Calculated properties

With DD-RSH-CAM with spin-orbit coupling, we obtain for trigonal CdIBr (space group P3̄m1, No. 164) a computed lowest direct band-to-band transition energy minus band gap in DD-RSH-CAM of 0.00 eV. With r²SCAN, we obtain for the point defect Hᵢ in tetragonal LaNiSi (space group P4/nmm, No. 129) an E_b of one added H atom of 0.83 eV, a ΔV_rel(H_i) of 5.8 Å3 and a net cell magnetic moment change ΔM for one added H atom of 0.00 μ_B. With r²SCAN, we obtain for tetragonal aluminum tantalate (space group I4₁md, No. 109) a ΔH_f of -3.17 eV/atom. Calculations on the BrSi–Si(OH) dimer structure (ε = +0.5%) with VASP (PBE, half hole) yield an O 1s core-level shift of -0.27 eV and a left-atom Si 2p BE shift of 0.60 eV. Calculations on CdTe doped to 10^19.5 atoms/cm³ with copper and to 10^19 atoms/cm³ with sulfur (grown at 400 °C, anion share 1) with our DFT code (r2SCAN) (remark: in holes, at the solubility limit) yield a doping limit in cm⁻³ (log10) of 19.18. With HSE06, we obtain for rhombohedral HgSb₂F₁₂ (space group R3̄, No. 148) a computed electronic band gap of 5.16 eV. With r2SCAN+rVV10, we obtain for the tetragonal ThIrSn₃(1 1 0) surface (space group I4mm, No. 107) a surface energy of 0.77 J/m2. Calculations on hexagonal PrNb₆Sn₆ (space group P6/mmm, No. 191) with r²SCAN (remark: 4f moments left out) yield a magnetization M of 0.00 μB/atom.